Calculated properties

As1 Mg2 P1 Sr1 [Cmmm, no. 65] was studied in DFT (PBEsol), where its shear modulus (Hill average) equals 13.51 GPa, its Young's modulus (Hill average) equals 36.97 GPa, its Poisson's ratio (Hill average) equals 0.368, its longitudinal speed of sound in a polycrystal equals 4.302 km/s, its transverse speed of sound in a polycrystal equals 1.963 km/s and its elastic Debye temperature equals 231.8 K.
Within rVV10, Ge6SnSe8 [R-3] is found to have a shear modulus (Hill average) of 10.92 GPa, a Young's modulus (Hill average) of 28.94 GPa, an elastic constant C11 of 63.19 GPa, an elastic constant C12 of 17.71 GPa and an elastic constant C13 of 17.45 GPa.
Within DFT (PBEsol), Hg2 Mg1 S3 [Cm, no. 8] is found to have a shear modulus (Hill average) of 16.15 GPa, a Young's modulus (Hill average) of 44.40 GPa, a Poisson's ratio (Hill average) of 0.375, a longitudinal speed of sound in a polycrystal of 3.687 km/s, a transverse speed of sound in a polycrystal of 1.651 km/s and an elastic Debye temperature of 191.3 K.
C1 In6 N1 P1 [P-1, no. 2] was studied in PET-MAD-S 1.6 (machine-learned potential), where its shear modulus (Hill average) equals 19.81 GPa, its Young's modulus (Hill average) equals 53.10 GPa, its highest zone-centre vibration of the computed cell equals 468.6 cm⁻¹, its energy of mixing from In6CN2 and In6CP2 in the C2/m structure equals 18.05 meV/atom, its Poisson's ratio (Hill average) equals 0.340 and its longitudinal speed of sound in a polycrystal equals 3.459 km/s.
Fe5 Sb4 [I4/m, no. 87] was studied in PET-OMat-S (machine-learned potential), where its shear modulus (Hill average) equals 26.78 GPa, its Young's modulus (Hill average) equals 70.92 GPa, its elastic constant C11 equals 96.14 GPa, its elastic constant C12 equals 68.39 GPa, its elastic constant C13 equals 54.53 GPa and its elastic constant C33 equals 72.58 GPa.
Within EAM (force field), FeNiCu2 [P4mm] is found to have a shear modulus (Hill average) of 51.60 GPa, a Young's modulus (Hill average) of 137.6 GPa, an elastic constant C11 of 239.8 GPa, an elastic constant C12 of 55.94 GPa, an elastic constant C13 of 121.2 GPa and an elastic constant C33 of 164.3 GPa.
PdCu3Ga3 [P63/m] was studied in PET-OMAD-S (machine-learned potential), where its shear modulus (Hill average) equals 34.64 GPa, its Young's modulus (Hill average) equals 94.58 GPa, its elastic constant C11 equals 143.2 GPa, its elastic constant C12 equals 90.28 GPa, its elastic constant C13 equals 102.3 GPa and its elastic constant C33 equals 192.8 GPa.
Within DFT (PBEsol), Zn2ZrTi2SnO10 [Cm] is found to have a shear modulus (Hill average) of 51.72 GPa, a Young's modulus (Hill average) of 140.4 GPa, a highest zone-centre vibration of the computed cell of 766.9 cm⁻¹, an energy of mixing from Zn2ZrTi3O10 and Zn2ZrSn3O10 in the Cm structure of 21.19 meV/atom, a Poisson's ratio (Hill average) of 0.358 and a longitudinal speed of sound in a polycrystal of 6.819 km/s.
Within MACE-MPA-0 (machine-learned potential), Co8In [I4/mmm] is found to have a shear modulus (Hill average) of 81.82 GPa, a Young's modulus (Hill average) of 211.5 GPa, an elastic constant C11 of 286.0 GPa, an elastic constant C12 of 93.23 GPa, an elastic constant C13 of 131.5 GPa and an elastic constant C33 of 244.2 GPa.
Within DFT (PBEsol), PuOF (plutonium oxyfluoride) [P4/nmm, no. 129] is found to have a shear modulus (Hill average) of 46.18 GPa, a Young's modulus (Hill average) of 124.0 GPa, an elastic constant C11 of 185.6 GPa, an elastic constant C12 of 123.5 GPa, an elastic constant C13 of 88.63 GPa and an elastic constant C33 of 209.6 GPa.
Within PET-OMAD-S (machine-learned potential), Cd1 Hg2 Se2 Te3 Zn2 [Cm, no. 8] is found to have a shear modulus (Hill average) of 16.71 GPa, a Young's modulus (Hill average) of 44.83 GPa, a highest zone-centre vibration of the computed cell of 201.2 cm⁻¹, an energy of mixing from Cd3Hg2Se2Te3 and Zn3Hg2Se2Te3 in the Cm structure of 1.467 meV/atom, a Poisson's ratio (Hill average) of 0.342 and a longitudinal speed of sound in a polycrystal of 3.218 km/s.
Within PET-MAD-S 1.6 (machine-learned potential), Au2 In6 Pd1 [Immm, no. 71] is found to have a shear modulus (Hill average) of 16.56 GPa, a Young's modulus (Hill average) of 45.95 GPa, a Poisson's ratio (Hill average) of 0.388, a longitudinal speed of sound in a polycrystal of 3.083 km/s, a transverse speed of sound in a polycrystal of 1.321 km/s and an elastic Debye temperature of 156.0 K.
Ba1 Ge2 Mg2 Zn2 [R-3m, no. 166] was studied in PET-OMat-S (machine-learned potential), where its shear modulus (Hill average) equals 22.33 GPa, its Young's modulus (Hill average) equals 56.54 GPa, its elastic constant C11 equals 65.91 GPa, its elastic constant C12 equals 32.81 GPa, its elastic constant C13 equals 18.21 GPa and its elastic constant C33 equals 93.12 GPa.
Fe9 S4 Se4 [I4/mmm, no. 139] was studied in SevenNet-l3i5 (machine-learned potential), where its shear modulus (Hill average) equals 13.39 GPa, its Young's modulus (Hill average) equals 38.47 GPa, its highest zone-centre vibration of the computed cell equals 393.4 cm⁻¹ and its Poisson's ratio (Hill average) equals 0.436.
Within MACE-MPA-0 (machine-learned potential), NiRu7Si12 [C222] is found to have a shear modulus (Hill average) of 98.58 GPa, a Young's modulus (Hill average) of 256.1 GPa, a highest zone-centre vibration of the computed cell of 456.5 cm⁻¹, a Poisson's ratio (Hill average) of 0.299, a longitudinal speed of sound in a polycrystal of 7.173 km/s and a transverse speed of sound in a polycrystal of 3.841 km/s.
Within MACE-MPA-0 (machine-learned potential), AlIn2N2Sb [Cm] (remark: doubtful: it relaxed to a cell whose proportions differ from the given one's by over 8%) is found to have a shear modulus (Hill average) of 25.86 GPa, a Young's modulus (Hill average) of 70.41 GPa, a Poisson's ratio (Hill average) of 0.361, a longitudinal speed of sound in a polycrystal of 4.474 km/s, a transverse speed of sound in a polycrystal of 2.086 km/s and an elastic Debye temperature of 262.4 K.